Simulation summary

[PBEsol] MoIr2 (I41/amd), (101) surface, 7.6 Å film: surface formation energy = 3.62 J m⁻²
[HSE06] rhombohedral CsBrF6 (R-3m), (11-20) surface plane, thickness t = 14.4 Å: electron affinity χ = 4.04 eV
[HSE06] Sn4Hf3ZrS12 (Pm): theoretical band gap = 1.71 eV
[r²SCAN] hexagonal Sc4SnC2Sb (P-6m2), neutral V_Sb, calculated in a cell of 32 atoms: N(E) within ~0.4 eV of E_F = 0.349 states/eV per atom
[PBEsol] Y2Al3 (Cmcm): N(E) within ~0.4 eV of E_F = 0.657 states/eV per atom
[r2SCAN-L] hexagonal Mg3Y3Ir2Au (P-62m): theoretical band gap = 0.00 eV
[PET-OMat-S (machine-learned potential)] tetragonal Y2AgGe2 (P4/mbm), neutral Ag_Y, 30-atom host supercell, chemical potentials taken from the elemental phases: defect formation enthalpy ΔH_f = 2.51 eV
[HSE03] TiRh2, (010) film, about 12 Å thick, with Ta for the outermost Ti: theoretical band gap = 0.00 eV
[PBEsol] orthorhombic Nb2Mo3Si10 (Fmmm), (010) surface plane, thickness t = 8.0 Å: E_vac − E_F = 4.33 eV
[PBEsol] monoclinic Au4GeBi2 (P21/m): a = 6.718 angstrom, lattice constant b = 6.150 angstrom, lattice constant c = 7.608 angstrom, density ρ = 13.81 g/cc, mean distance to the closest neighbouring atom = 2.639 angstrom, angle between the a and c axes of the conventional cell = 102.0 degrees
[r²SCAN] hexagonal MgMn6P4 (P-6m2), neutral V_P (9-fold site), 33-atom host supercell, chemical potentials taken from the elemental phases: defect formation enthalpy ΔH_f = 3.81 eV
[HSE06] rhombohedral SrLa2SnO6 (R3): theoretical band gap = 5.31 eV
[vdW-DF3-opt2] rhombohedral GeSi5 (R3), neutral H_i, supercell of 48 atoms, under silicon-rich conditions (remark: doubtful: it includes the strain energy of another functional's geometry): defect formation enthalpy ΔH_f = 1.53 eV
[MACE-MPA-0 (machine-learned potential)] fcc Ni, Sb_Ni, site fraction 1/27: ΔE_sub = -0.14 eV
[HSE06] orthorhombic Sr2CaWN4 (Pmn21), neutral Ca_W, calculated in a cell of 32 atoms: theoretical largest energy gap near the Fermi level = 1.290 eV, theoretical energy of the lowest unoccupied state relative to the highest occupied state = 1.290 eV, total spin magnetic moment of the cell = 4 μ_B
[r²SCAN] tetragonal FeNiGa2 (P4/mmm), Al_Ga, site fraction 1/16: ΔE_sub = -0.69 eV
[HSE06] tetragonal Pd4Ni5 (I4/mmm), (110) surface plane, thickness t = 11.0 Å (remark: doubtful: it includes the strain energy of another functional's geometry): surface formation energy = 1.03 J m⁻²
[r²SCAN] orthorhombic WIr2Co (Ama2): N(E) within ~0.4 eV of E_F = 0.505 states/eV per atom, spin polarization near E_F = 3.82 %, maximum local spin moment = 1.423 μ_B
[rMGGAC] SrMg2Rh2 (P4/mbm), (100) surface, 11.6 Å film: E_vac − E_F = 3.72 eV
[r²SCAN] LiNbO3-type ZnPbO3 (R3c), neutral Zn vacancy, 40-atom cell, from the pure elements: defect formation enthalpy ΔH_f = 6.10 eV
[rev-vdW-DF2] hexagonal MgCu2 (P63/mmc): N(E) within ~0.4 eV of E_F = 0.366 states/eV per atom
[r²SCAN] trigonal In3NP2 (P3m1), neutral V_In (site 4 of 6), calculated in a cell of 36 atoms: average outward breathing displacement of the defect's nearest neighbours = -0.347 angstrom, max. displacement of host atoms = 0.364 angstrom
[HSE06] orthorhombic SnGe2 (Imma), (001) surface plane, hydrogen-terminated film, 12.0 Å thick: theoretical band gap = 0.68 eV
[PBEsol] hexagonal Zr3Ti3GaSb2 (P-62m), Pb_Sb, site fraction 1/6: N(E) within ~0.4 eV of E_F = 0.633 states/eV per atom
[MS-PBEl] Mo2CoB2 (Immm), (100) surface, 11.0 Å film: E_vac − E_F = 4.27 eV
[r²SCAN] monoclinic Ta2SnO6 (C2/m), (110) surface plane, thickness t = 10.6 Å: theoretical E_g^dir = 3.059 eV
[rigid-ion Morse (force field)] trigonal MgZn2O3 (P-3m1), (11-20) surface plane, thickness t = 7.5 Å: surface formation energy = 1.96 J m⁻²
[HSE06] L12 Au3Cu, Ta_Cu, site fraction 1/8: N(E) within ~0.4 eV of E_F = 0.346 states/eV per atom
[PBEsol] rhombohedral Y4Ru2Ag (R-3m): theoretical band gap = 0.00 eV
[PBEsol] tetragonal Ca2Pd3Sb4 (I4/mmm), neutral V_Sb (next to 2 Pd), calculated in a cell of 36 atoms: N(E) within ~0.4 eV of E_F = 0.429 states/eV per atom
[rev-vdW-DF2] monoclinic Ta2Mo2S7Se (Cm): formation energy per atom = -1.07 eV per atom
[PBEsol] tetragonal CaY2Pd (P4/mmm) (remark: without LO-TO splitting): highest-frequency Γ mode without LO–TO splitting = 156 cm-1